* Zr2InSb2 (P4/mbm): r2SCAN meta-GGA distance between the nearest zirconium and antimony atoms 2.97 angstrom, distance between the nearest zirconium and indium atoms 3.01 angstrom